We ran r²SCAN on LiBa4Nb3O12 [Im-3m] and found that its median energy of optical excitations is 8.159 eV.
We ran r²SCAN on tetragonal AlO₂SY [P4mm] ((001) in-plane biaxial strain of -3.6%, no out-of-plane cell relaxation) and found that its median energy of optical excitations is 8.695 eV, its strain energy per atom is 48.92 meV atom⁻¹ and its mean in-plane stress σ∥ (positive = tensile) is -16.00 GPa.